When Zr2RuIn in P4/mmm is calculated with optB86b-vdW, the ΔH_f is -0.43 eV/atom.
We ran r2SCAN-L on Ta2NbWRu2 in Cmmm (remark: doubtful: it includes the strain energy of another functional's geometry) and found that its ΔH_f is -0.28 eV/atom.
When NaNbS3 in Amm2, no. 38 is calculated with DFT-PBEsol, the ΔH_f is -0.89 eV/atom.
We ran LAK on KAlH2 in Cmcm, no. 63 (remark: doubtful: it includes the strain energy of another functional's geometry) and found that its ΔH_f is -0.29 eV/atom.